At the ωB97M-V//ωB97X-D3(BJ) level, the gas-phase dissociative ionization e⁻ + Si(iBu)F2 → Si(iBu)F⁺ + F + 2 e⁻ (remark: not checked against measurements) shows a thermochemical threshold at 0 K of 13.23 eV.

At the r2SCAN meta-GGA level, an O vacancy with added NH near the interface of amorphous SiO2 on amorphous InGaZnO4 (5.6 Å into the amorphous SiO2 from interface 1) (remark: one site in one model; shallow levels aren't counted) shows a stable charge state at the a-InGaZnO₄ VBM of 1 e and a q(E_F = E_CBM), a-InGaZnO₄ of 0.00 e.

At the rev-vdW-DF2 level, the reaction CH3CHCH3* → CH3CCH3* + H* on Si-terminated C54-TiSi2(111) (remark: not checked against measurements) shows a reaction energy for separately adsorbed reactants and products of 0.61 eV.

According to LAK on r²SCAN geometries, an O atom (bonded to 1 Ga and 2 Zn; to 1 In, 1 Ga and 2 Zn without the defect; 3.21 Å from the defect) at interstitial H (charge -1; as a hydroxyl; nearest metals Zn at 2.6 Å, In at 2.8 Å, In at 2.8 Å, Zn at 2.9 Å and Zn at 3.1 Å) in low-density amorphous structure of InGaZnO₄ at 4.75 grams per cubic centimetre (remark: such values missed their lab check; a learned potential made the glass; it may ionize in a larger cell; metals trap two of the electrons, and in HSE06 such forms are almost never as stable as charge +1) has a ¹⁷O quadrupolar coupling constant C_Q of 4.48 MHz.

According to ωB97X-D3(BJ), gaseous Mn(allyl)2⁺ (quintet, rearranged, cation of: bis(allyl)manganese) has a zero-point vibrational energy of 3.925 eV.

According to r²SCAN+rVV10, an anatase cell of 8 TiO₂ units with 1 of its titanium atoms replaced by hafnium ((101)-oriented film under +2% biaxial strain, space group P1) (remark: not checked against measurements) has a strain energy relative to the unstrained cell of 25.0 meV per formula unit and an avg. in-plane stress (tensile +, compressive −) of 5.5 GPa.

According to TASK on r²SCAN geometries, InGaZnO₄ (space group R3m) doped with 1.4×10²¹ cm⁻³ Be on 11.1% of the Zn sites (layered Ga/Zn ordering, periodically repeated neutral impurities, r2SCAN lattice of the pure host crystal, spin-orbit coupling not included) (remark: the same calculation in HSE06 missed its lab check) has a computed doping-induced band gap change between the host-like band edges of 0.086 eV.

According to PBEsol on rescaled r²SCAN geometries, a freestanding 2.98-nm-thick (100)-oriented thin film of cubic Ta (Im3̄m) (18 ML thick) (remark: not checked against measurements) has an excess energy with respect to bulk at 0 K of 0.206 eV per atom and a surface excess energy based on nominal area at 0 K of 2.75 J/m2.